Computed values

We ran HISS on an interstitial F defect in the near-interface region of model 2 of the SiO₂/Si(001) stack (1.3 Å into the Si from interface 1, bonded to 2 Si at charge +1, bonded to 1 Si at charge -1) (remark: one site in one model; a metastable level in HSE06; includes a wider rearrangement of the stack; the defect moves or rebonds away from this site; the same calculation in HSE06 missed its lab check) and found that its transition level above valence band of Si (+1/0) is 0.84 eV.
When the complex formed by the O vacancy and Sr at the La position in hexagonal La₂O₃ (P3̄m1, No. 164) (charge 0, spin 1/2, on the O site with 6 La at a mean 2.73 Å, about Cs symmetry, nucleus: La with 6 O at 2.30 to 2.72 Å, with the most spin) is calculated with HSE, the net spin on the atom (in its Voronoi cell) is 0.131 electrons, the net s spin on the atom (in its PAW sphere) is 0.003 electrons, the net p spin on the atom (in its PAW sphere) is 0.010 electrons, the net d spin on the atom (in its PAW sphere) is 0.016 electrons and the net f spin on the atom (in its PAW sphere) is 0.005 electrons.
We ran LC-ωPBE-D3(BJ)/SMD//B3LYP-D4 on the aqueous cleavage of the Si-C bond of SiF3-C≡CH (a cluster model of a low-k film, as made or after a plasma) by OH⁻ (1 M etchant, 3 more waters treated explicitly, associative channel) (remark: this method missed its lab check; the change with temperature is unreliable) and found that its log10 of the Eyring rate per bond in s⁻¹ (80 °C, 1 mol/L of etchant) is -1.5.
We ran r²SCAN+rVV10 on a single Au adatom at a close-packed step on vicinal Nb(110) (remark: this method missed its lab check on barriers; the program warned about an electronic state; the slab's magnetism may be an artefact) and found that its hopping barrier on the upper terrace is 0.388 eV, its hopping barrier along the step's foot is 0.404 eV, its barrier for descending the step by a hop, from its upper edge is 0.477 eV, its Ehrlich-Schwoebel barrier by a hop (descent saddle less terrace saddle) is 0.269 eV, its barrier for descending the step by exchange, from its upper edge is 0.759 eV and its Ehrlich-Schwoebel barrier by exchange (descent saddle less terrace saddle) is 0.551 eV.
When a C atom (bonded to 2 H, C and Si) of intact adsorbed (3-aminopropyl)triethoxysilane on amorphous SiO₂ after drying, with 1.4 free OH/nm² and exposed, strained Si centers (adsorption density 0.69 nm⁻²) is calculated with r²SCAN+rVV10 (remark: one small patch, and a learned potential made the glass; the surface is metastable, as it has a lower form), the shortest bond length C-H is 1.09 Å, the longest bond length C-H is 1.10 Å, the bond length C-C is 1.53 Å, the bond length C-Si is 1.84 Å and the height above the adsorbate-free surface's top heavy atom is -0.1 Å.
When an N atom (in C2H6N; bonded to 2 C, and to 2 Ti of the surface) of reacted SiMe2(NMe2)2 (split into C4H10NSi (on Ti), 2 × H (on Ti) and C2H6N (on Ti)) on bare Ti(0001) (coverage 0.84 per nm²) is calculated with RPBE ΔSCF on r²SCAN+rVV10 geometries (remark: its lab check passed, but had no case like this; other products may be lower), the core-level N 1s binding energy (from the Fermi level, calibrated to one measured line) is 398.57 eV.
When gaseous Li(dmae) (name: (2-dimethylaminoethoxo)lithium) is calculated with binary-encounter-Bethe (BEB) theory on G0W0 levels//ωB97X-D3(BJ) (remark: not checked against measurements), the electron-impact ionization rate coefficient (Maxwellian electrons, kT = 2 eV) is 8.3e-16 m³/s, the electron-impact ionization rate coefficient (Maxwellian electrons, kT = 3 eV) is 5.1e-15 m³/s, the electron-impact ionization rate coefficient (Maxwellian electrons, kT = 5 eV) is 2.8e-14 m³/s and the electron-impact ionization rate coefficient (Maxwellian electrons, kT = 10 eV) is 1.3e-13 m³/s.
We ran r²SCAN on HSE06 geometries on the complex formed by Ti at the Zr position and F at the O position in m-ZrO₂ (charge 0, spin 1/2, on the O site with 3 Zr at a mean 2.09 Å, about C1 symmetry, nucleus: F with 1 Ti at 2.14 Å and 2 Zr at 2.18 to 2.28 Å, part of the defect, 2.14 Å from the atom with the most spin) and found that its net spin on the atom (in its Voronoi cell) is 0.015 electrons.
We ran optB88-vdW//rev-vdW-DF2 on Ni(CH2CHCH2)2 adsorbed on Al/Ni-terminated NiAl(110) precovered with 2.1 CH2CHCH2 per nm² (0.94 nm² cell) (remark: the same calculation in rev-vdW-DF2 missed its lab check on clean surfaces) and found that its adsorption energy (negative if bound) is -0.87 eV and its change in adsorption energy from the clean surface (positive if weaker) is 0.12 eV.
When a Ga atom (bonded to 5 O; 3.51 Å from the defect) at interstitial H (charge +1; as a hydroxyl; nearest metals Ga at 2.4 Å, Ga at 2.5 Å, Ga at 2.5 Å, Ga at 2.6 Å and Ga at 3.0 Å) in Ga₂O₃ (amorphous) is calculated with HSE06 on r²SCAN geometries (remark: such values missed their lab check; a learned potential made the glass), the quadrupole coupling C_Q of ⁷¹Ga is -22.9 MHz.
We ran r²SCAN+rVV10 on orthorhombic antipolar Hf₀.₇₅Zr₀.₂₅O₂ (space group No. 61, Pbca) containing aluminum on 6.25% of its cation sites and charge-balancing oxygen vacancies on 1.56% of its O sites (no applied stress, one SQS realization with cell contents Hf₂₃Zr₇Al₂O₆₃) and found that its volume per cation site is 32.74 Å³.
When a bilayer of H-MoSeTe (Te-Mo-Se from the bottom) on H-MoSeTe (Se-Mo-Te from the bottom) with its upper layer shifted 1/6 of the cell's long diagonal from AbA AcA stacking (sites lettered from the bottom, anions in capitals, AbA BaB is at 1/3) is calculated with r²SCAN+rVV10 (remark: not checked against measurements), the energy relative to AbA BaB stacking is 54.10 meV per unit cell and the interlayer spacing between the facing atomic planes is 3.990 Å.
When an O atom (bonded to 3 In and 1 Zn; 2.53 Å from the defect) at an O vacancy with one H 2.1 Å away (charge -1; as H on metal; the missing O was bonded to 3 In and 1 Zn; the metals nearest to the vacant site are Zn at 1.7 Å, In at 1.7 Å, In at 2.1 Å, In at 2.6 Å and Zn at 3.6 Å) in amorphous In-Ga-Zn-O (In:Ga:Zn = 2:1:2) is calculated with HSE06 on r²SCAN geometries (remark: such values missed their lab check; a learned potential made the glass; it may ionize in a larger cell; metals trap two of the electrons, and in HSE06 such forms are almost never as stable as charge +1), the quadrupole coupling C_Q of ¹⁷O is -2.15 MHz.
When an interstitial Cu atom in sapphire (Al₂O₃) (spin state with total moment 1 μB for defect charge 0 and 0 μB for defect charge -1, metastable form of the defect at charge -1) is calculated with HISS (remark: one charge is never the lowest (negative U); such values missed their lab check), the relaxation energy (charge 0, from the geometry of charge -1) is 1.76 eV and the relaxation energy (charge -1, from the geometry of charge 0) is 1.60 eV.
We ran HSE on Fe at the Al position in rhombohedral AlLaO₃ (most stable configuration of each charge state) (remark: rough, as the host's stress is far from linear; the spin is unsure; the supercell may bias an open shell's anisotropy; a doubtful electronic state; not checked against measurements) and found that its transition level above the valence band top at a hydrostatic volume change of -1.5% (+1/0) is 1.150 eV, its transition level above the valence band top at a hydrostatic volume change of +1.5% (+1/0) is 0.898 eV, its transition level above the valence band top at +2% biaxial strain in the (001) plane (+1/0) is 0.680 eV, its transition level above the valence band top at -1% strain under uniaxial stress along [100] in the most favourable orientation (+1/0) is 0.981 eV and its transition level above the valence band top at +1% strain under uniaxial stress along [100] in the most favourable orientation (+1/0) is 0.952 eV.
When a Ga atom (bonded to 4 O; 3.92 Å from the defect) at an O vacancy (charge +2; the missing O was bonded to 4 In; nearest metals In at 2.3 Å, In at 2.5 Å, In at 2.6 Å, Zn at 3.2 Å and In at 3.4 Å) in amorphous In-Ga-Zn-O (In:Ga:Zn = 4:2:3) is calculated with LAK on r²SCAN geometries (remark: such values missed their lab check; a learned potential made the glass), the quadrupole coupling C_Q of ⁷¹Ga is -13.6 MHz.
We ran r²SCAN on an O atom (bonded to 1 In and 3 Zn; 3.15 Å from the defect) at two interstitial H from a split H2 (charge 0; as one H on metal and a hydroxyl; the metals nearest to either H are Zn at 1.9 Å, In at 1.9 Å, Ga at 2.4 Å, In at 2.5 Å and Zn at 3.2 Å) in low-density a-InGaZnO₄ (ρ = 4.75 g/cm³) (remark: not checked against measurements; a learned potential made the glass; with the core hole its sign may differ) and found that its initial-state O 1s binding-energy shift (relative to its element's mean in the defect-free film) is -0.18 eV and its initial-state O 1s binding-energy shift (relative to the same atom without the defect) is -0.36 eV.
We ran ωB97M-V//ωB97X-D3(BJ) on the gas-phase dissociative ionization e⁻ + SbH2(NHtBu) → SbH(NHtBu)⁺ + H + 2 e⁻ (remark: not checked against measurements) and found that its thermochemical threshold energy at 0 K is 9.38 eV.
When a layer of atomically adsorbed F on the Ti₅Si₃(0001) face terminated by both Si and Ti (F coverage of 4.2 atoms/nm²) is calculated with BEEF-vdW on rescaled rev-vdW-DF2 geometries (remark: the same calculation in rev-vdW-DF2 missed its lab check on pure metals), the mean adsorption energy per F atom (F taken from gaseous HF minus ½ H2, negative if exothermic) is -2.04 eV.
We ran PBEsol on r²SCAN geometries on an interstitial Bi solute atom in hydrogen-containing amorphous silicon nitride (SiN:H, 20% H) (q = -1, EF = Eg/2 above the VBM, average of the lowest-energy sites of all cells) (remark: not checked against measurements; the glass is a bond-switching model; the guest binds to a flaw of the glass in some cells; this method may prefer other sites) and found that its solution energy (against bulk Bi) is 2.10 eV and its solution energy (against a free Bi atom) is -0.80 eV.
We ran PBE0-D3(BJ)//ωB97X-D3(BJ) on the gas-phase ligand exchange Rh(EtCp)(CO)2 + AlH3 → RhH(CO)2 + AlH2(EtCp) (remark: not checked against measurements) and found that its transition-state enthalpy at 298 K (relative to the separated reactants, singlet path, step 2 of 2) is -48.2 kJ/mol.
When the reaction O-W(NtBu)2(NMe2)* + H2O → O-W(NtBu)2(OH)* + HNMe2 (co-reactant's ligand exchange; following O-H* + W(NtBu)2(NMe2)2 → O-W(NtBu)2(NMe2)* + HNMe2; the grafted W is bonded to two O of the surface) on hydroxylated HfO₂ (monoclinic) (1̄11), 2.3 terminal + 2.3 bridging OH/nm^2 (in-plane supercell area 1.31 nm²) is calculated with transition-state theory on rev-vdW-DF2//r²SCAN+rVV10 (remark: r2SCAN+rVV10 missed its lab check on barriers; a higher saddle may lie on the way; the barrier may be largely the molecule's release from another site), the log10 of the rate of crossing the barrier in s⁻¹ (from the gas at 1 Torr, per free site, 300 °C) is -4.4, the log10 of the rate of crossing the barrier in s⁻¹ (from the gas at 1 Torr, per free site, 400 °C) is -3.2, the log10 of the rate constant of crossing the barrier in s⁻¹ (from the adsorbed state, 100 °C) is -11.8, the log10 of the rate constant of crossing the barrier in s⁻¹ (from the adsorbed state, 200 °C) is -6.3, the log10 of the rate constant of crossing the barrier in s⁻¹ (from the adsorbed state, 300 °C) is -2.7 and the log10 of the rate constant of crossing the barrier in s⁻¹ (from the adsorbed state, 400 °C) is -0.2.
When an O atom (bonded to 1 Ga and 3 Zn; 3.68 Å from the defect) at an O vacancy (charge +2; the missing O was bonded to 1 In, 2 Ga and 1 Zn; nearest metals In at 2.2 Å, Ga at 2.3 Å, Ga at 2.3 Å, Zn at 2.4 Å and Ga at 3.2 Å) in amorphous In-Ga-Zn-O (In:Ga:Zn = 1:2:1) is calculated with r²SCAN (remark: not checked against measurements; a learned potential made the glass; includes a lasting rearrangement of the glass; without the cell's charged background, about 0.2 eV higher per unit of positive charge; with the core hole its sign may differ), the initial-state O 1s binding-energy shift (relative to its element's mean in the defect-free film) is 0.18 eV and the initial-state O 1s binding-energy shift (relative to the same atom without the defect) is -0.27 eV.
When Zr_S defect in a free-standing 2H-WS₂ monolayer is calculated with HSE (remark: such values missed their lab check), the transition level above valence band (+1/0) is 0.30 eV, the transition level below conduction band (+1/0) is 2.07 eV, the transition level relative to the vacuum level (+1/0) is -5.82 eV, the transition level above valence band (0/-1) is 2.72 eV, the transition level below conduction band (0/-1) is -0.36 eV and the transition level relative to the vacuum level (0/-1) is -3.40 eV.